Calculated properties

At the SCC-DFTB+LJ (tight binding) level, graphite (C) in P63/mmc (-0.75% uniaxial strain along [1-100]) shows a computed band gap of 0.0 eV. Measurements on unstrained C (graphite, P63/mmc) find a band gap of 0.0 eV (0 K). According to DFT-LDA, BeMnS2 in No. 122 has a computed band gap of 1.3 eV.